Computed values

When LaYAl2O6 in Pmn21 is calculated with HSE06 hybrid DFT, the calculated E_gap is 6.25 eV.